First-principles data

Calculations on an O atom (bonded to 2 In and 1 Ga; 3.02 Å from the defect) at an O vacancy holding one H (charge +1; as H on metal; the missing O was bonded to 1 Ga and 3 Zn; nearest metals Ga at 1.8 Å, Zn at 1.9 Å, Zn at 2.9 Å, Zn at 3.1 Å and Ga at 3.3 Å) in a-InGaZnO4 (cooling rate 3 K/ps) with LAK on r2SCAN geometries (remark: such values missed their lab check; a learned potential made the glass; includes a lasting rearrangement of the glass) yield a C_Q (e²qQ/h) of ¹⁷O of 4.04 MHz.